Calculated properties

- monoclinic GeSi3 (P2/m), neutral Si monovacancy (next to 2 Ge and 2 Si), supercell of 32 atoms, under silicon-rich conditions: TPSS (remark: doubtful: it includes the strain energy of another functional's geometry) formation energy 2.72 eV
- triclinic Ge3Si7 (P1), neutral Si monovacancy (site 1 of 7), supercell of 30 atoms, under germanium-rich conditions: DFT (PBE) (remark: doubtful) formation energy 3.18 eV
- orthorhombic CdZnO2 (Pmm2), neutral native O interstitial, (100) biaxial strain ε = +1% (indexed on the ordered crystal's axes), 32 atoms per cell, elemental reference states: DFT-LDA (remark: doubtful: it includes the strain energy of another functional's geometry) formation energy 0.20 eV
- rhombohedral Zn2SSe (R3m), neutral Se monovacancy, 28-atom supercell, referenced to the pure elements: DFT (PBEsol) formation energy 3.13 eV
- orthorhombic PtPd2Ni3Si3 (Amm2), neutral antisite Pt on the Si sublattice (next to 6 Ni, 2 Pd and 1 Pt), 36-atom supercell, referenced to the pure elements: DFT (PBEsol) formation energy 4.12 eV
- AlGaN2 (R-3m), neutral Ga vacancy, 28-atom cell, from the pure elements: DFT-LDA (remark: doubtful: it includes the strain energy of another functional's geometry) formation energy 4.74 eV
- monoclinic Al4SnO8 (C2/m), neutral O monovacancy (next to 1 Al), 26-atom supercell, referenced to the pure elements: revPBE (remark: doubtful: it includes the strain energy of another functional's geometry) formation energy 4.46 eV
- Si5C4Ge (Cm), neutral C vacancy (site 1 of 4), 30-atom cell, from the pure elements: DFT (PBE) (remark: doubtful) formation energy 2.72 eV
- trigonal HfRuP (P31m), neutral P monovacancy (next to 6 Hf and 3 Ru), 27-atom supercell, referenced to the pure elements: DFT (PBEsol) formation energy 4.33 eV
- 1T-PtSe2 (P-3m1), neutral native Pt interstitial, -1.5% biaxial (0001) strain, 27-atom supercell, Pt-rich conditions: MACE-MPA-0 (machine-learned potential) (remark: doubtful: it includes the strain energy of another functional's geometry) formation energy 2.73 eV
- Mg3Sn (Pm-3m), neutral Sn-on-Mg antisite, 32-atom cell, Sn-rich: SevenNet-0 (machine-learned potential) formation energy 0.01 eV
- tetragonal RhPt (P4/mmm), neutral Pt monovacancy, supercell of 32 atoms, under rhodium-rich conditions: PET-OMat-S (machine-learned potential) formation energy 1.40 eV